Relaxed structures from a DFT study of the reaction Si-H* + PCl3 → Si-PCl2* + HCl (ligand exchange on a hydrogen-ended surface) on Si(100)-(2×1), with one H on each dimer atom

They can include metastable forms, forms that only their symmetry keeps from distorting, and reference structures, such as a clean host or a free molecule. Many lattices were held, and may come from another functional. Learned potentials proposed many of the starting structures, and made any amorphous part.

A slab (3 Cl, 24 H, 1 P and 56 Si atoms), relaxed in r2SCAN+rVV10 with the first 32 atoms held:
84
Lattice="10.8715 0 0 0 10.8715 0 0 0 27.5" pbc="T T F"
H 0.806 0.806 6.005
H 6.239 0.804 6
H 1.912 1.912 6.005
H 7.35 1.914 6
H 3.524 3.524 6.005
H 8.957 3.522 6
H 4.63 4.63 6.005
H 10.068 4.632 6
H 0.804 6.239 6
H 6.242 6.242 6.005
H 7.348 7.348 6.005
H 1.914 7.35 6
H 3.522 8.957 6
H 8.959 8.959 6.005
H 4.632 10.068 6
H 10.066 10.066 6.005
Si 0 0 6.928
Si 5.436 0 6.928
Si 2.718 2.718 6.928
Si 8.154 2.718 6.928
Si 0 5.436 6.928
Si 5.436 5.436 6.928
Si 2.718 8.154 6.928
Si 8.154 8.154 6.928
Si 4.077 1.359 8.287
Si 9.513 1.359 8.287
Si 1.359 4.077 8.287
Si 6.795 4.077 8.287
Si 4.077 6.795 8.287
Si 9.513 6.795 8.287
Si 1.359 9.513 8.287
Si 6.795 9.513 8.287
Si 8.13 0.023 9.642
Si 5.461 2.694 9.64
Si 10.848 2.741 9.642
Si 8.178 5.41 9.639
Si 2.695 5.461 9.642
Si 0.025 8.131 9.642
Si 5.411 8.179 9.642
Si 2.74 10.847 9.642
Si 1.358 1.359 10.915
Si 4.08 4.076 10.911
Si 6.794 6.791 10.908
Si 9.513 9.514 10.915
Si 6.795 1.358 11.082
Si 9.513 4.077 11.082
Si 1.361 6.798 11.082
Si 4.074 9.513 11.083
Si 10.867 0.005 12.234
Si 2.725 2.716 12.223
Si 5.436 5.436 12.227
Si 8.155 8.146 12.219
Si 5.432 0.001 12.48
Si 8.154 2.717 12.484
Si 0.002 5.438 12.478
Si 2.718 8.156 12.487
Si 9.586 1.284 13.736
Si 4 1.437 13.723
Si 1.445 4.004 13.706
Si 6.715 4.154 13.72
Si 4.156 6.717 13.723
Si 9.433 6.867 13.718
Si 6.866 9.424 13.703
Si 1.277 9.592 13.723
Si 2.21 0.508 14.942
Si 0.519 2.223 14.929
Si 4.929 3.225 14.942
Si 3.226 4.928 14.939
Si 7.648 5.938 14.941
Si 5.947 7.642 14.941
Si 10.36 8.656 14.938
Si 8.649 10.348 14.925
H 2.578 0.124 16.337
H 0.173 2.653 16.316
H 5.309 2.847 16.335
H 2.837 5.308 16.329
H 8.029 5.555 16.332
H 5.567 8.028 16.332
H 10.738 8.281 16.332
H 8.217 10.694 16.31
P 10.402 0.451 17.988
Cl 8.975 1.865 18.432
Cl 9.727 9.742 19.113
Cl 1.084 1.114 19.157

A slab (3 Cl, 24 H, 1 P and 56 Si atoms), relaxed in r2SCAN+rVV10 with the first 32 atoms held:
84
Lattice="10.8715 0 0 0 10.8715 0 0 0 27.5" pbc="T T F"
H 0.806 0.806 6.005
H 6.239 0.804 6
H 1.912 1.912 6.005
H 7.35 1.914 6
H 3.524 3.524 6.005
H 8.957 3.522 6
H 4.63 4.63 6.005
H 10.068 4.632 6
H 0.804 6.239 6
H 6.242 6.242 6.005
H 7.348 7.348 6.005
H 1.914 7.35 6
H 3.522 8.957 6
H 8.959 8.959 6.005
H 4.632 10.068 6
H 10.066 10.066 6.005
Si 0 0 6.928
Si 5.436 0 6.928
Si 2.718 2.718 6.928
Si 8.154 2.718 6.928
Si 0 5.436 6.928
Si 5.436 5.436 6.928
Si 2.718 8.154 6.928
Si 8.154 8.154 6.928
Si 4.077 1.359 8.287
Si 9.513 1.359 8.287
Si 1.359 4.077 8.287
Si 6.795 4.077 8.287
Si 4.077 6.795 8.287
Si 9.513 6.795 8.287
Si 1.359 9.513 8.287
Si 6.795 9.513 8.287
Si 8.127 0.024 9.643
Si 5.462 2.69 9.64
Si 10.849 2.738 9.639
Si 8.176 5.414 9.644
Si 2.695 5.46 9.64
Si 0.017 8.136 9.642
Si 5.414 8.179 9.64
Si 2.745 10.847 9.644
Si 1.36 1.358 10.913
Si 4.08 4.073 10.904
Si 6.795 6.802 10.917
Si 9.504 9.515 10.921
Si 6.789 1.352 11.089
Si 9.509 4.066 11.076
Si 1.359 6.803 11.072
Si 4.091 9.519 11.084
Si 10.869 0.001 12.229
Si 2.728 2.714 12.22
Si 5.438 5.43 12.216
Si 8.145 8.161 12.249
Si 5.437 0.003 12.513
Si 8.147 2.708 12.484
Si -0.001 5.434 12.455
Si 2.726 8.162 12.468
Si 9.59 1.285 13.732
Si 3.987 1.438 13.742
Si 1.439 4.01 13.684
Si 6.712 4.149 13.714
Si 4.152 6.714 13.697
Si 9.438 6.852 13.703
Si 1.294 9.595 13.706
Si 6.873 9.441 13.777
Si 2.173 0.528 14.942
Si 0.502 2.252 14.92
Si 4.916 3.24 14.939
Si 3.213 4.939 14.92
Si 7.659 5.921 14.938
Si 5.944 7.605 14.931
Si 10.416 8.604 14.912
Si 8.734 10.318 14.952
H 2.489 0.154 16.343
H 0.142 2.698 16.294
H 5.299 2.901 16.341
H 2.826 5.323 16.309
H 8.032 5.54 16.331
H 5.514 7.903 16.335
H 10.801 8.203 16.292
Cl 5.25 0.042 16.966
H 5.35 9.628 16.999
P 8.468 10.854 17.194
Cl 10.495 0.063 17.66
Cl 8.03 8.921 17.852

A slab (3 Cl, 24 H, 1 P and 56 Si atoms), relaxed in r2SCAN+rVV10 with the first 32 atoms held:
84
Lattice="10.8715 0 0 0 10.8715 0 0 0 27.5" pbc="T T F"
H 0.806 0.806 6.005
H 6.239 0.804 6
H 1.912 1.912 6.005
H 7.35 1.914 6
H 3.524 3.524 6.005
H 8.957 3.522 6
H 4.63 4.63 6.005
H 10.068 4.632 6
H 0.804 6.239 6
H 6.242 6.242 6.005
H 7.348 7.348 6.005
H 1.914 7.35 6
H 3.522 8.957 6
H 8.959 8.959 6.005
H 4.632 10.068 6
H 10.066 10.066 6.005
Si 0 0 6.928
Si 5.436 0 6.928
Si 2.718 2.718 6.928
Si 8.154 2.718 6.928
Si 0 5.436 6.928
Si 5.436 5.436 6.928
Si 2.718 8.154 6.928
Si 8.154 8.154 6.928
Si 4.077 1.359 8.287
Si 9.513 1.359 8.287
Si 1.359 4.077 8.287
Si 6.795 4.077 8.287
Si 4.077 6.795 8.287
Si 9.513 6.795 8.287
Si 1.359 9.513 8.287
Si 6.795 9.513 8.287
Si 8.131 0.024 9.64
Si 5.46 2.695 9.64
Si 10.848 2.741 9.643
Si 8.177 5.411 9.642
Si 2.695 5.459 9.64
Si 0.023 8.13 9.64
Si 5.413 8.176 9.642
Si 2.741 10.848 9.642
Si 1.358 1.358 10.915
Si 4.078 4.077 10.911
Si 6.795 6.793 10.914
Si 9.513 9.514 10.911
Si 6.798 1.362 11.079
Si 9.512 4.076 11.083
Si 1.357 6.793 11.079
Si 4.076 9.511 11.081
Si 10.868 0 12.23
Si 2.719 2.72 12.222
Si 5.436 5.433 12.229
Si 8.155 8.154 12.223
Si 5.439 0.002 12.473
Si 8.154 2.719 12.487
Si -0.001 5.436 12.483
Si 2.714 8.15 12.479
Si 9.587 1.28 13.727
Si 4.004 1.435 13.709
Si 1.44 4.001 13.718
Si 6.715 4.152 13.727
Si 4.148 6.714 13.718
Si 9.436 6.875 13.719
Si 6.872 9.439 13.71
Si 1.278 9.583 13.717
Si 2.223 0.496 14.925
Si 0.527 2.197 14.92
Si 4.925 3.219 14.94
Si 3.226 4.926 14.944
Si 7.632 5.96 14.923
Si 5.932 7.658 14.927
Si 10.361 8.662 14.944
Si 8.655 10.362 14.941
H 2.595 0.128 16.323
H 0.195 2.559 16.327
H 5.299 2.827 16.33
H 2.845 5.302 16.337
H 7.993 5.624 16.329
H 5.564 8.031 16.325
H 10.739 8.282 16.337
H 8.261 10.734 16.331
P 8.743 3.283 17.604
Cl 10.136 4.692 18.166
Cl 9.378 1.671 18.712
Cl 7.134 3.885 18.732

A slab (3 Cl, 24 H, 1 P and 56 Si atoms), relaxed in r2SCAN+rVV10 with the first 32 atoms held:
84
Lattice="10.8715 0 0 0 10.8715 0 0 0 27.5" pbc="T T F"
H 0.806 0.806 6.005
H 6.239 0.804 6
H 1.912 1.912 6.005
H 7.35 1.914 6
H 3.524 3.524 6.005
H 8.957 3.522 6
H 4.63 4.63 6.005
H 10.068 4.632 6
H 0.804 6.239 6
H 6.242 6.242 6.005
H 7.348 7.348 6.005
H 1.914 7.35 6
H 3.522 8.957 6
H 8.959 8.959 6.005
H 4.632 10.068 6
H 10.066 10.066 6.005
Si 0 0 6.928
Si 5.436 0 6.928
Si 2.718 2.718 6.928
Si 8.154 2.718 6.928
Si 0 5.436 6.928
Si 5.436 5.436 6.928
Si 2.718 8.154 6.928
Si 8.154 8.154 6.928
Si 4.077 1.359 8.287
Si 9.513 1.359 8.287
Si 1.359 4.077 8.287
Si 6.795 4.077 8.287
Si 4.077 6.795 8.287
Si 9.513 6.795 8.287
Si 1.359 9.513 8.287
Si 6.795 9.513 8.287
Si 8.132 0.023 9.642
Si 5.46 2.694 9.641
Si 10.848 2.739 9.642
Si 8.177 5.411 9.641
Si 2.694 5.461 9.64
Si 0.023 8.13 9.642
Si 5.41 8.178 9.64
Si 2.741 10.848 9.642
Si 1.358 1.356 10.915
Si 4.077 4.08 10.909
Si 6.792 6.794 10.909
Si 9.514 9.513 10.915
Si 6.798 1.359 11.08
Si 9.512 4.073 11.081
Si 1.36 6.797 11.082
Si 4.075 9.511 11.083
Si 2.716 2.724 12.22
Si 5.436 5.435 12.226
Si 8.147 8.155 12.22
Si 0.004 10.867 12.235
Si 5.438 -0.001 12.477
Si 8.155 2.716 12.485
Si 0 5.434 12.477
Si 2.718 8.153 12.487
Si 9.592 1.278 13.725
Si 4.004 1.443 13.703
Si 1.436 4.002 13.719
Si 6.716 4.153 13.719
Si 4.156 6.716 13.721
Si 9.427 6.867 13.704
Si 6.87 9.434 13.719
Si 1.284 9.586 13.736
Si 2.222 0.518 14.928
Si 0.51 2.212 14.939
Si 4.927 3.224 14.936
Si 3.225 4.928 14.939
Si 7.645 5.943 14.936
Si 5.943 7.646 14.94
Si 10.351 8.649 14.93
Si 8.658 10.361 14.94
H 2.651 0.166 16.314
H 0.133 2.591 16.332
H 5.303 2.838 16.327
H 2.847 5.306 16.333
H 8.031 5.566 16.327
H 5.564 8.025 16.332
H 10.703 8.222 16.317
H 8.277 10.737 16.333
P 0.418 10.464 17.998
Cl 1.826 9.049 18.491
Cl 1.08 1.182 19.119
Cl 9.705 9.821 19.138

A slab (3 Cl, 24 H, 1 P and 56 Si atoms), relaxed in r2SCAN+rVV10 with the first 32 atoms held:
84
Lattice="10.8715 0 0 0 10.8715 0 0 0 27.5" pbc="T T F"
H 0.806 0.806 6.005
H 6.239 0.804 6
H 1.912 1.912 6.005
H 7.35 1.914 6
H 3.524 3.524 6.005
H 8.957 3.522 6
H 4.63 4.63 6.005
H 10.068 4.632 6
H 0.804 6.239 6
H 6.242 6.242 6.005
H 7.348 7.348 6.005
H 1.914 7.35 6
H 3.522 8.957 6
H 8.959 8.959 6.005
H 4.632 10.068 6
H 10.066 10.066 6.005
Si 0 0 6.928
Si 5.436 0 6.928
Si 2.718 2.718 6.928
Si 8.154 2.718 6.928
Si 0 5.436 6.928
Si 5.436 5.436 6.928
Si 2.718 8.154 6.928
Si 8.154 8.154 6.928
Si 4.077 1.359 8.287
Si 9.513 1.359 8.287
Si 1.359 4.077 8.287
Si 6.795 4.077 8.287
Si 4.077 6.795 8.287
Si 9.513 6.795 8.287
Si 1.359 9.513 8.287
Si 6.795 9.513 8.287
Si 8.13 0.023 9.642
Si 5.459 2.694 9.642
Si 10.848 2.742 9.641
Si 8.178 5.412 9.641
Si 2.695 5.458 9.642
Si 0.023 8.129 9.641
Si 5.413 8.177 9.641
Si 2.743 10.848 9.641
Si 1.361 1.361 10.909
Si 4.076 4.076 10.915
Si 6.795 6.794 10.912
Si 9.512 9.511 10.913
Si 6.794 1.359 11.082
Si 9.512 4.077 11.081
Si 1.359 6.794 11.082
Si 4.078 9.512 11.081
Si 0.002 0.001 12.218
Si 2.717 2.717 12.229
Si 5.436 5.435 12.226
Si 8.153 8.151 12.227
Si 5.436 -0.001 12.483
Si 8.152 2.72 12.48
Si 0 5.435 12.484
Si 2.72 8.152 12.48
Si 9.594 1.283 13.709
Si 3.999 1.435 13.722
Si 1.435 3.998 13.724
Si 6.717 4.156 13.72
Si 4.156 6.716 13.719
Si 9.433 6.87 13.722
Si 6.87 9.431 13.72
Si 1.283 9.593 13.709
Si 2.208 0.504 14.938
Si 0.505 2.206 14.94
Si 4.929 3.225 14.939
Si 3.227 4.928 14.939
Si 7.645 5.941 14.945
Si 5.941 7.645 14.945
Si 10.37 8.663 14.928
Si 8.663 10.37 14.924
H 2.582 0.119 16.331
H 0.119 2.575 16.334
H 5.309 2.847 16.332
H 2.851 5.308 16.333
H 8.022 5.551 16.335
H 5.551 8.024 16.334
H 10.784 8.274 16.308
H 8.265 10.789 16.301
Cl 8.27 8.305 18.224
P 9.632 9.819 18.553
Cl 8.437 0.314 19.513
Cl 10.676 9.033 20.138

A slab (3 Cl, 24 H, 1 P and 56 Si atoms), relaxed in r2SCAN+rVV10 with the first 32 atoms held:
84
Lattice="10.8715 0 0 0 10.8715 0 0 0 27.5" pbc="T T F"
H 0.806 0.806 6.006
H 6.239 0.804 6
H 1.912 1.912 6.006
H 7.35 1.914 6
H 3.524 3.524 6.006
H 8.957 3.522 6
H 4.63 4.63 6.006
H 10.068 4.632 6
H 0.804 6.239 6
H 6.242 6.242 6.006
H 7.348 7.348 6.006
H 1.914 7.35 6
H 3.522 8.957 6
H 8.959 8.959 6.006
H 4.632 10.068 6
H 10.066 10.066 6.006
Si 0 0 6.928
Si 5.436 0 6.928
Si 2.718 2.718 6.928
Si 8.154 2.718 6.928
Si 0 5.436 6.928
Si 5.436 5.436 6.928
Si 2.718 8.154 6.928
Si 8.154 8.154 6.928
Si 4.077 1.359 8.287
Si 9.513 1.359 8.287
Si 1.359 4.077 8.287
Si 6.795 4.077 8.287
Si 4.077 6.795 8.287
Si 9.513 6.795 8.287
Si 1.359 9.513 8.287
Si 6.795 9.513 8.287
Si 8.131 0.022 9.643
Si 5.46 2.693 9.642
Si 10.85 2.741 9.642
Si 8.177 5.412 9.641
Si 2.696 5.458 9.642
Si 0.023 8.129 9.642
Si 5.414 8.178 9.641
Si 2.743 10.848 9.642
Si 1.36 1.356 10.914
Si 4.076 4.074 10.916
Si 6.796 6.795 10.912
Si 9.51 9.511 10.916
Si 6.796 1.358 11.084
Si 9.512 4.073 11.08
Si 1.358 6.794 11.08
Si 4.081 9.515 11.081
Si 2.718 2.715 12.232
Si 5.439 5.435 12.225
Si 8.151 8.152 12.233
Si 0 10.87 12.227
Si 5.438 0 12.488
Si 8.154 2.716 12.485
Si 10.869 5.431 12.48
Si 2.721 8.154 12.476
Si 9.594 1.279 13.723
Si 4.001 1.432 13.728
Si 1.431 3.997 13.72
Si 6.72 4.157 13.72
Si 4.156 6.721 13.714
Si 9.434 6.864 13.72
Si 6.872 9.433 13.732
Si 1.286 9.587 13.714
Si 2.21 0.5 14.943
Si 0.51 2.206 14.945
Si 4.917 3.241 14.926
Si 3.217 4.938 14.93
Si 7.644 5.942 14.946
Si 5.939 7.642 14.945
Si 10.375 8.65 14.93
Si 8.677 10.351 14.93
H 2.581 0.107 16.333
H 0.129 2.58 16.339
H 5.281 2.904 16.332
H 2.849 5.312 16.327
H 8.019 5.559 16.339
H 5.546 8.014 16.334
H 10.749 8.284 16.328
H 8.339 10.714 16.335
P 5.97 0.557 17.658
Cl 7.366 1.951 18.25
Cl 4.342 1.181 18.749
Cl 6.561 9.811 18.783

A slab (2 Cl, 23 H, 1 P and 56 Si atoms), relaxed in r2SCAN+rVV10 with the first 32 atoms held:
82
Lattice="10.8715 0 0 0 10.8715 0 0 0 27.5" pbc="T T F"
H 0.806 0.806 6.005
H 6.239 0.804 6
H 1.912 1.912 6.005
H 7.35 1.914 6
H 3.524 3.524 6.005
H 8.957 3.522 6
H 4.63 4.63 6.005
H 10.068 4.632 6
H 0.804 6.239 6
H 6.242 6.242 6.005
H 7.348 7.348 6.005
H 1.914 7.35 6
H 3.522 8.957 6
H 8.959 8.959 6.005
H 4.632 10.068 6
H 10.066 10.066 6.005
Si 0 0 6.928
Si 5.436 0 6.928
Si 2.718 2.718 6.928
Si 8.154 2.718 6.928
Si 0 5.436 6.928
Si 5.436 5.436 6.928
Si 2.718 8.154 6.928
Si 8.154 8.154 6.928
Si 4.077 1.359 8.287
Si 9.513 1.359 8.287
Si 1.359 4.077 8.287
Si 6.795 4.077 8.287
Si 4.077 6.795 8.287
Si 9.513 6.795 8.287
Si 1.359 9.513 8.287
Si 6.795 9.513 8.287
Si 8.13 0.024 9.644
Si 5.461 2.694 9.643
Si 10.846 2.739 9.64
Si 8.175 5.412 9.64
Si 2.696 5.459 9.642
Si 0.022 8.132 9.642
Si 5.413 8.178 9.641
Si 2.744 10.847 9.639
Si 1.361 1.357 10.908
Si 4.081 4.078 10.913
Si 6.792 6.794 10.913
Si 9.513 9.515 10.918
Si 6.796 1.359 11.087
Si 9.502 4.066 11.076
Si 1.359 6.798 11.079
Si 4.083 9.518 11.08
Si 0.006 0.001 12.23
Si 2.719 2.716 12.217
Si 5.44 5.434 12.233
Si 8.15 8.154 12.227
Si 5.435 0.007 12.491
Si 8.146 2.715 12.497
Si 10.864 5.425 12.458
Si 2.725 8.161 12.475
Si 9.607 1.293 13.727
Si 3.989 1.44 13.726
Si 1.427 4.001 13.691
Si 6.704 4.147 13.741
Si 4.157 6.729 13.713
Si 9.427 6.846 13.697
Si 6.869 9.435 13.732
Si 1.293 9.592 13.719
Si 0.517 2.232 14.947
Si 4.881 3.249 14.94
Si 3.194 4.952 14.912
Si 7.648 5.935 14.946
Si 5.946 7.641 14.949
Si 10.393 8.603 14.91
Si 8.718 10.325 14.9
Si 2.204 0.513 14.952
H 2.59 0.136 16.343
H 0.152 2.666 16.322
H 2.806 5.325 16.304
H 8.04 5.565 16.337
H 5.564 8.02 16.341
H 10.752 8.215 16.303
H 5.178 2.908 16.357
Cl 7.758 1.925 16.858
P 8.241 10.792 17.103
Cl 10.191 0.052 17.803

A slab (2 Cl, 23 H, 1 P and 56 Si atoms), relaxed in r2SCAN+rVV10 with the first 32 atoms held:
82
Lattice="10.8715 0 0 0 10.8715 0 0 0 27.5" pbc="T T F"
H 0.806 0.806 6.006
H 6.239 0.804 6
H 1.912 1.912 6.006
H 7.35 1.914 6
H 3.524 3.524 6.006
H 8.957 3.522 6
H 4.63 4.63 6.006
H 10.068 4.632 6
H 0.804 6.239 6
H 6.242 6.242 6.006
H 7.348 7.348 6.006
H 1.914 7.35 6
H 3.522 8.957 6
H 8.959 8.959 6.006
H 4.632 10.068 6
H 10.066 10.066 6.006
Si 0 0 6.928
Si 5.436 0 6.928
Si 2.718 2.718 6.928
Si 8.154 2.718 6.928
Si 0 5.436 6.928
Si 5.436 5.436 6.928
Si 2.718 8.154 6.928
Si 8.154 8.154 6.928
Si 4.077 1.359 8.287
Si 9.513 1.359 8.287
Si 1.359 4.077 8.287
Si 6.795 4.077 8.287
Si 4.077 6.795 8.287
Si 9.513 6.795 8.287
Si 1.359 9.513 8.287
Si 6.795 9.513 8.287
Si 8.13 0.023 9.645
Si 5.46 2.692 9.643
Si 10.848 2.741 9.641
Si 8.178 5.41 9.64
Si 2.695 5.458 9.642
Si 0.021 8.132 9.643
Si 5.416 8.179 9.64
Si 2.741 10.85 9.642
Si 1.359 1.361 10.915
Si 4.076 4.073 10.913
Si 6.797 6.793 10.91
Si 9.51 9.512 10.92
Si 6.796 1.358 11.087
Si 9.507 4.069 11.081
Si 1.356 6.794 11.078
Si 4.087 9.522 11.077
Si 10.87 0.003 12.23
Si 2.721 2.714 12.233
Si 5.438 5.433 12.219
Si 8.153 8.147 12.233
Si 5.439 0.006 12.496
Si 8.147 2.717 12.494
Si 10.865 5.428 12.474
Si 2.727 8.159 12.459
Si 9.59 1.283 13.737
Si 4.006 1.446 13.74
Si 1.426 3.997 13.712
Si 6.713 4.163 13.726
Si 4.153 6.724 13.694
Si 9.434 6.857 13.72
Si 6.859 9.417 13.729
Si 1.305 9.595 13.699
Si 2.217 0.504 14.945
Si 0.514 2.208 14.949
Si 4.905 3.266 14.941
Si 3.203 4.956 14.915
Si 5.923 7.633 14.949
Si 10.418 8.631 14.911
Si 8.696 10.306 14.907
Si 7.64 5.945 14.953
H 2.584 0.113 16.338
H 0.142 2.592 16.342
H 2.829 5.342 16.307
H 8.017 5.555 16.342
H 5.493 7.995 16.326
H 10.811 8.273 16.304
H 5.248 2.965 16.357
Cl 6.226 0.376 16.885
P 8.232 10.766 17.117
Cl 8.107 8.81 17.803

A slab (2 Cl, 23 H, 1 P and 56 Si atoms), relaxed in r2SCAN+rVV10 with the first 32 atoms held:
82
Lattice="10.8715 0 0 0 10.8715 0 0 0 27.5" pbc="T T F"
H 0.806 0.806 6.005
H 6.239 0.804 6
H 1.912 1.912 6.005
H 7.35 1.914 6
H 3.524 3.524 6.005
H 8.957 3.522 6
H 4.63 4.63 6.005
H 10.068 4.632 6
H 0.804 6.239 6
H 6.242 6.242 6.005
H 7.348 7.348 6.005
H 1.914 7.35 6
H 3.522 8.957 6
H 8.959 8.959 6.005
H 4.632 10.068 6
H 10.066 10.066 6.005
Si 0 0 6.928
Si 5.436 0 6.928
Si 2.718 2.718 6.928
Si 8.154 2.718 6.928
Si 0 5.436 6.928
Si 5.436 5.436 6.928
Si 2.718 8.154 6.928
Si 8.154 8.154 6.928
Si 4.077 1.359 8.287
Si 9.513 1.359 8.287
Si 1.359 4.077 8.287
Si 6.795 4.077 8.287
Si 4.077 6.795 8.287
Si 9.513 6.795 8.287
Si 1.359 9.513 8.287
Si 6.795 9.513 8.287
Si 8.131 0.023 9.644
Si 5.463 2.69 9.637
Si 10.849 2.74 9.641
Si 8.178 5.412 9.641
Si 2.693 5.461 9.641
Si 0.018 8.135 9.643
Si 5.414 8.177 9.641
Si 2.741 10.847 9.641
Si 1.358 1.356 10.913
Si 4.08 4.072 10.902
Si 6.796 6.796 10.913
Si 9.508 9.515 10.924
Si 6.795 1.358 11.084
Si 9.511 4.072 11.079
Si 1.353 6.8 11.077
Si 4.08 9.513 11.08
Si 0.002 0.001 12.238
Si 2.725 2.716 12.216
Si 5.438 5.426 12.214
Si 8.149 8.153 12.24
Si 5.434 0.002 12.486
Si 8.151 2.718 12.486
Si 10.868 5.435 12.473
Si 2.717 8.156 12.474
Si 9.595 1.293 13.733
Si 3.996 1.437 13.722
Si 1.443 4.003 13.693
Si 6.714 4.156 13.72
Si 4.15 6.708 13.691
Si 9.43 6.859 13.723
Si 6.855 9.43 13.739
Si 1.291 9.593 13.726
Si 0.518 2.238 14.935
Si 4.927 3.225 14.939
Si 3.224 4.929 14.924
Si 7.635 5.943 14.949
Si 5.914 7.63 14.937
Si 10.393 8.628 14.935
Si 8.696 10.328 14.914
Si 2.207 0.519 14.951
H 2.59 0.146 16.344
H 0.161 2.693 16.306
H 5.307 2.847 16.333
H 2.839 5.316 16.313
H 8.009 5.559 16.341
H 5.456 7.977 16.309
H 10.754 8.264 16.333
P 8.152 0.049 17.069
Cl 10.083 0.33 17.778
Cl 7.752 9.023 17.805
